formula & space group & method & shear modulus [GPa] & Young's modulus [GPa] \\
\hline
Hf$_{5}$Te$_{4}$ (hafnium telluride) & I4/m & r²SCAN & 37 & 98 \\
zinc-blende BePo & F-43m & r²SCAN & 35 & 85 \\
orthorhombic LaTiO$_{3}$ & - & r²SCAN & 73 & 191 \\
Hf2TiC3 & P-3m1 & r²SCAN & 189 & 453 \\